Calculated properties

formula  symmetry  system  functional  remark  result
ScAlN₂  Pmc2₁, No. 26  N 1s core-level photoemission, reference: TiN, in space group 225  DFT-r2SCAN  -  electron binding energy with the valence band edge Ev taken as zero 394.53 eV; ΔBE -2.64 eV; initial-state contribution to the core-level shift -3.63 eV; core-level shift due to final-state effects 0.99 eV
Ca₂MgAs₂  Cmc2₁, No. 36  -  r2SCAN+rVV10 and r2SCAN  -  44 component of the elastic stiffness tensor in Voigt notation 30.0 GPa; 55 component of the elastic stiffness tensor in Voigt notation 41.4 GPa; 66 component of the elastic stiffness tensor in Voigt notation 39.8 GPa
Cs₂MgH₄  I4/mmm, No. 139  -  DFT-r2SCAN  without LO-TO splitting  highest phonon wavenumber at q = 0 (without LO–TO splitting) 1051 cm⁻¹
Sr₃BiN  P6₃/mmc, No. 194  at 300 K  r2SCAN+rVV10  -  phononic part of the thermal conductivity for heat flow along the crystallographic a axis 1.7 W/(m·K); κ_lat (b axis) 1.7 W/(m·K); κL along c 6.4 W/(m·K)
CdBeS2  Pmc21  at 300 K  DFT-r2SCAN  -  cubic force at classical thermal amplitudes (% of harmonic) 19; percentage contribution of four-phonon processes to the scattering of heat-carrying phonons 10; 100 × κC/(κP + κC) 1
ScNi6P4  P-6m2  -  DFT-r2SCAN  -  TCR at 300 K 0.38 % per K; ρ(77 K) 4.8 μΩ·cm; lowest 8 nm nanowire resistivity among the three axes at 300 K 40 μΩ·cm; current-weighted electron mean free path at 300 K 5.3 nm; transport relaxation time τtr (Drude model, 300 K) 13 fs; κe (Wiedemann–Franz, 300 K) 21 W/(m·K)
Hg4Te3Se  Pmn21  -  HSE06 + spin-orbit coupling  -  intrinsic carrier concentration at 300 K 9.3e+17 cm⁻³; intrinsic carrier concentration at 600 K 3.6e+18 cm⁻³; intrinsic carrier concentration at 900 K 7.9e+18 cm⁻³
K3NaW2O8  C2/c  holes  r2SCAN + spin-orbit coupling  The holes are so heavy that they may hop rather than move in bands, which the calculation assumes  S at carrier concentration 1e+18 cm⁻³ and T = 300 K 828 uV/K; S at carrier concentration 1e+19 cm⁻³ and T = 300 K 629 uV/K; S at carrier concentration 1e+20 cm⁻³ and T = 300 K 431 uV/K; S at carrier concentration 1e+21 cm⁻³ and T = 300 K 231 uV/K